DFT results

crystal  functional  remark  transition-state Mo–H bond length for the bond being broken [Å]  magnitude of the imaginary vibrational wavenumber at the saddle point, slab kept rigid [cm^-1]  net adsorbate charge at the transition state from Bader analysis [e]  ZPVE correction to the forward barrier height [eV]
the reaction MoHO2Br* → MoO2Br* + H* on Mo(110)  rev-vdW-DF2  -  2.96  681  -2.32  -0.05
reaction MoH2Cp2* → MoHCp2* + H* on Mo/N-terminated β-Mo2N(001)  rev-vdW-DF2  it probably has a faster way to split  3.07  260  -1.31  -0.09